{"compound": "LaNbS4", "space_group": "P2/c", "method": "DFT (r2SCAN)", "volume [Å³ per atom]": 24}
{"compound": "In4AlP5", "space_group": "Imm2", "method": "PET-OMat-S (machine-learned potential)", "volume [Å³ per atom]": 25}
{"compound": "MgZnZr6O2", "space_group": "Fm-3m", "method": "HSE12", "volume [Å³ per atom]": 18}
{"compound": "TiSiO4", "space_group": "I-4", "method": "DFT (r2SCAN)", "volume [Å³ per atom]": 21}
{"compound": "WMo2S5Te", "space_group": "P3m1", "system": "-0.5% biaxial strain in the (0001) plane", "method": "HSE06+D3(BJ)", "volume [Å³ per atom]": 17}
{"compound": "InCuSb", "space_group": "F-43m", "method": "HSE12+SOC", "volume [Å³ per atom]": 22}
{"compound": "AsOF", "space_group": "R-3m", "method": "N12", "volume [Å³ per atom]": 13}
{"compound": "TaMo5", "space_group": "Cmmm", "system": "+2% (001) biaxial strain", "method": "PET-OMAD-S (machine-learned potential)", "volume [Å³ per atom]": 16}